Within HSE06 on r2SCAN+rVV10 geometries, monoclinic (P21/c) ZrO2 with uncompensated vacancies on 3.12% of the O sites (clamped to the polar phase's (001) plane at -2% biaxial strain, in its own lowest orientation, Zr32O62 cell) (remark: not checked against measurements) is found to have a computed band gap (counting any defect levels) of 1.50 eV.

B-doped layered hexagonal Al0.75Sc0.25N (2.08% of cation sites, layers held flat) (unstressed, disorder represented by a single Al35Sc12BN48 quasirandom cell) was studied in LDA (remark: the same calculation in HSE06 missed its lab check), where its computed band gap (counting any defect levels) equals 1.67 eV.

Within r2SCAN+rVV10, a 180° domain wall on the (010) plane of Pca2_1 HfO2 (wall model: tetragonal pattern reversed, polar layers in register (local Pbca symmetry), ε_biaxial = -1% across the polar axis) (remark: not checked against measurements) is found to have a computed band gap (of a single domain, on the supercell's k-mesh) of 4.99 eV, a computed band gap (with the walls, on the supercell's k-mesh) of 4.91 eV, a valence band edge relative to a single domain's of -0.01 eV and a conduction band edge relative to a single domain's of -0.09 eV.

perovskite CaTiO3 with 4 La for Ca and 4 Al for Ti in 8 formula units (one quasi-random cell, stress-free, space group P1) was studied in HSE06 on r2SCAN+rVV10 geometries (remark: not checked against measurements), where its computed band gap equals 4.00 eV.

single-layer PtSe2 stacked on single-layer GaSe in the parallel AbbA BcA arrangement (anion positions in capital letters, lowest plane first, strained to remove the lattice mismatch) was studied in rev-vdW-DF2 (remark: not checked against measurements), where its computed band gap equals 1.09 eV.

the anatase polymorph of TiO2 with substitution of 2 Ti by La and 2 O by F in every 8 formula units (minimum-energy configuration among those examined, no residual stress, sp. gr. P-1) was studied in LDA (remark: not checked against measurements; the anatase cell is partly reconstructed), where its computed band gap equals 2.46 eV.

tetragonal (P42/nmc) Hf0.5Zr0.5O2 with Gd on 6.25% of the cation sites and compensating vacancies on 1.56% of the O sites (clamped to the polar phase's (001) plane at +3% biaxial strain, in its own lowest orientation, one quasi-random Hf15Zr15Gd2O63 cell) was studied in r²SCAN (remark: not checked against measurements; the tetragonal cell is distorted, and is tetragonal only on average; 4f levels left out), where its computed band gap (counting any defect levels) equals 4.36 eV.

Within HSE06 on r2SCAN+rVV10 geometries, α-PbO2-type TiO2 with 1 Ba for Ti and 1 O vacancy in 8 formula units (lowest arrangement found, stress-free, space group P1) (remark: not checked against measurements; the α-PbO2-type cell is probably only metastable; the α-PbO2-type cell is partly reconstructed; the α-PbO2-type cell's phonons weren't tested) is found to have a computed band gap of 4.24 eV.